Calculated properties

α-cristobalite SiO₂(101) with a single-silanol density of 4.9 nm⁻², reaction O-W(NtBu)2(NMe2)* + NH2 → O-W(NtBu)2(NMeCH2)* + NH3 (hydrogen abstraction by a radical; following O-H* + W(NtBu)2(NMe2)2 → O-W(NtBu)2(NMe2)* + HNMe2; the grafted W is bonded to one O of the surface), slab area 1.63 nm² per cell | HSE06-D3(BJ)//r2SCAN+rVV10 (remark: not checked against measurements; no other adsorption site was searched) | initial-state adsorption energy ΔE_ads (negative if energetically favourable): -0.17 eV